bromellite (beryllia), defect pair of F on the O site and a vacancy on the Be sublattice (F_O–V_Be) | DFT (r2SCAN) | metastable (2-/3-) thermodynamic transition level above the valence band edge: 7.68 eV